Simulation summary

We ran r²SCAN on the CaSn3/diamond(001) metal-semiconductor junction and found that its specific interface energy γ_i is 3.84 J m-2.
When the Zr5Pb3/Si(001) metal-semiconductor junction is calculated with r²SCAN, the specific interface energy γ_i is 0.39 J m-2.
When the Zr3In/ZnO(000-1) metal-semiconductor junction is calculated with r²SCAN, the specific interface energy γ_i is -4.43 J m-2.
We ran r²SCAN on the HfN/InP(110) metal-semiconductor junction and found that its specific interface energy γ_i is 1.41 J m-2.